DFT results

| Compound | Space group | System | Method | Remark | Result |
|---|---|---|---|---|---|
| ordered Mg0.75Zn0.25Ge2 | R-3m | - | HSE06 | - | E_form 0.05 eV atom⁻¹ |
| Ir5 Ta3 | Amm2 | at 6 gigapascals | r2SCAN+SOC | - | average volume per atom 15.1 A^3/atom |
| ScZrGa | I4mm | - | HSE06 | - | elastic Debye temperature θD 350.2 K |
| LuAl | Pm-3m | - | GAM | - | electronic density of states near the Fermi level (within about 0.2 eV) 0.403 states/eV per atom; ⟨vF⟩ 7.069 10⁵ m/s; G_Hill 55.17 GPa; Young's modulus (Voigt–Reuss–Hill average) 136.5 GPa; second-order elastic constant C11 116.1 GPa; second-order elastic constant C12 71.80 GPa |
| N4 Ta2 Ti1 Zr1 | Pmm2 | - | r2SCAN | - | crystal density 10.81 g/cm³; mean nearest-neighbor separation 2.180 angstrom; a-axis length 3.003 angstrom; unit-cell edge length b 5.451 angstrom; unit cell dimension c 5.227 angstrom; average of the 6 shortest interatomic distances from the Ti site 2.209 angstrom |
| In1 Sn1 | P4/mmm | at 2 gigapascals | optB88-vdW | without LO-TO splitting | top zone-centre optical mode 91 cm⁻¹ |
| Ga2 In3 Mg1 O8 | Imm2 | - | HISS | - | electronic density of states near the Fermi level (within about 0.4 eV) 0.090 states/eV per atom; mixing energy relative to MgGa5O8 and MgIn5O8 in the F-43m structure 14.75 meV per atom |
| CaBi2ZrO6 | R3 | - | MACE-MPA-0 (machine-learned potential) | without LO-TO splitting | top zone-centre optical mode 606 cm⁻¹ |